crystal	case	method	remark	reactant-state energy relative to the separated neutral dangling bond, H2 gas molecule and hole at the top of the Si0.25Ge0.75 valence band [eV]
threefold-coordinated Ge with two Si and one Ge neighbours and an unpaired dangling bond, near SiO2 on relaxed Si0.25Ge0.75(001)	0.9 Å into the Si0.25Ge0.75 from interface 1, total charge +1, reaction: Ge-H + H on an anion → bare Ge + H2	HISS	one path at one site in one model; the reactants have a lower arrangement; the same calculation in HSE06 missed its lab check	0.34